First-principles data

PBEsol+D3(BJ) run on BaSe₂S (space group P4̄2₁m), (100) surface, thickness t = 3.5 Å finished: ionization potential (IP) = 4.16 eV
DFT-PBEsol run on Ta₂WMn (space group Fm3̄m), (110) surface, thickness t = 8.8 Å finished: mean nearest-neighbour (NN) spacing = 2.642 Å, geometric slab thickness excluding atomic radii = 6.593 Å, shortest interatomic distance = 2.609 Å
vdW-DF-cx run on FePd₂Au (space group P4/mmm), (110) surface, thickness t = 7.8 Å finished: N(E) within ~0.2 eV of E_F = 0.748 states/eV per atom, spin polarisation in the vicinity of the Fermi level = -62.78 %, highest spin magnetic moment among all atomic sites = 3.154 μ_B
r2SCAN+D3(BJ) run on WSSe (space group Pmma), sheet, 1 layer finished: CBM effective mass = 0.35 m0
MACE-MPA-0 (machine-learned potential) run on Ba₃AlGaGeSi (space group Cc) finished: formation enthalpy = -0.47 eV per atom
DFT-r2SCAN run on NbMo₃As₆ (space group Cm), neutral Nb-on-Mo antisite defect (next to 6 As), 30 atoms/cell finished: average outward relaxation of the first-neighbor shell around the defect = 0.035 Å, largest atomic shift in the host crystal = 0.064 Å
PET-OMat-S (machine-learned potential) run on KAuGa₂Te₄ (space group I4̄) (remark: doubtful: it relaxed to a cell whose proportions differ from the given one's by over 8%) finished: formation enthalpy = -0.37 eV per atom
DFT-r2SCAN run on Pt5Zn6 (space group Immm), neutral Zn vacancy (13-fold site), 33-atom cell, Zn-rich finished: formation enthalpy = 1.66 eV
DFT-r2SCAN run on Pd₅Se₂ (space group C2/c) finished: shortest interatomic distance = 2.463 Å
r2SCAN+rVV10 run on Ga8Te3Se5 (space group Cm), sheet, 1 layer (remark: doubtful) finished: electron affinity = 3.86 eV
DFT-PBEsol run on In₄HfSn₂O₁₂ (space group P1) finished: median ħω of optical transitions = 7.913 eV, enthalpy of mixing ΔH_mix from the P1 end members In₄Sn₃O₁₂ and In₄Hf₃O₁₂ = -5.476 meV/atom
DFT-r2SCAN run on CoAu₅In₄ (space group Cm), (010) surface, thickness t = 4.4 Å finished: E_vac − E_F = 4.45 eV